HSE06 on r2SCAN geometries run on non-crystalline In-Zn oxide of metal composition In:Zn = 1:3, O atom (bonded to 2 In and 2 Zn; 3.85 Å from the defect) at an O vacancy (charge +2; the missing O was bonded to 4 Zn; nearest metals Zn at 1.8 Å, Zn at 1.9 Å, Zn at 2.0 Å, Zn at 2.1 Å and Zn at 3.0 Å) (remark: such values missed their lab check; a learned potential made the glass) finished: ¹⁷O quadrupole coupling constant (C_Q) = -3.40 MHz